Simulation summary

| Crystal | Symmetry | System | Theory | Em(V_O) for 3D percolation (MLIP) [eV] |
|---|---|---|---|---|
| BiNiO3 | R3c | ion: O, by: vacancy, directions: 3 | a learned potential (on structures that it relaxed and DFT didn't) | 0.71 |